Computed values

Cd2Sn2As3P (C2) by r²SCAN+rVV10 -> magnetic moment 0.00 μ_B/atom
LiNiAsO4 (Imma) by hybrid DFT (HSE06) -> magnetic moment 0.00 μ_B/atom
Mg16S15I (I-43m) by r²SCANh -> magnetic moment 0.00 μ_B/atom
Gd2W4O15 (P2_1/c) by r²SCAN+U (remark: the magnetic order is undecided) -> magnetic moment 0.00 μ_B/atom
Mg2Au3 (I4/mmm) by DFT (r2SCAN) -> magnetic moment 0.00 μ_B/atom
K16Bi7AlCl40 (Cm) by HSEsol -> magnetic moment 0.00 μ_B/atom
Hg5SeS4 (P3m1) by r²SCAN+rVV10 -> magnetic moment 0.00 μ_B/atom
CaOs2P2 (I4/mmm) by r²SCAN+rVV10 -> magnetic moment 0.00 μ_B/atom
SrNi4O8 (R-3m) by hybrid DFT (HSE06) -> magnetic moment 0.00 μ_B/atom
GeNbTe6 (C2/m) by r²SCAN+rVV10 -> magnetic moment 0.00 μ_B/atom
Ba7HfTa8O16N8 (Pmm2) by DFT (r2SCAN) -> magnetic moment 0.00 μ_B/atom
Al2SiTe (I-42d) by HSEsol -> magnetic moment 0.00 μ_B/atom
RbFeMo2O8 (P-3m1) by r²SCAN+U (remark: the magnetic order is undecided) -> magnetic moment 0.00 μ_B/atom
CaPtAl (Pnma) by DFT (r2SCAN) -> magnetic moment 0.00 μ_B/atom
NdIr3B2 (P6/mmm) by DFT (r2SCAN) (remark: 4f moments left out) -> magnetic moment 0.00 μ_B/atom
HgV2O6 (Pbcn) by DFT (r2SCAN) -> magnetic moment 0.00 μ_B/atom
Ti6Ni2N (C2/m) by DFT (r2SCAN) -> magnetic moment 0.00 μ_B/atom
CrRh5 (Cmmm) by DFT (r2SCAN) -> magnetic moment 0.16 μ_B/atom
CuPdS2 (C2/m) by DFT (r2SCAN) -> magnetic moment 0.00 μ_B/atom
Ta4MoFe (Cmmm) by DFT (r2SCAN) -> magnetic moment 0.00 μ_B/atom
Lu16Cu15FeO48 (P1) by r²SCAN+U (remark: the magnetic order is undecided) -> magnetic moment 0.00 μ_B/atom
L12 Zr3Al by r²SCAN+rVV10 -> magnetic moment 0.00 μ_B/atom
Ag2CuAsS4 (I-42m) by hybrid DFT (HSE06) -> magnetic moment 0.00 μ_B/atom
CdAl2Sb2Te (P3m1) by r²SCAN+rVV10 -> magnetic moment 0.00 μ_B/atom